{"compound": "a-Ti0.50(Si,Ge)0.50/Si0.5Ge0.5 interface with Sb replacing Ge at site 7 of the amorphous film (5 Ti and 2 Ge neighbours, sample 1)", "method": "PET-MAD (a learned potential, unrelaxed)", "segregation energy E_seg from the bulk [eV]": -0.48}
{"compound": "a Σ11(113) grain boundary in Cu with C in hole 1", "method": "PET-MAD (a learned potential)", "segregation energy normalized by the number of defects [eV]": -0.0312, "interfacial energy of the grain boundary [J m-2]": 0.297, "grain-boundary free volume [Å]": 0.440}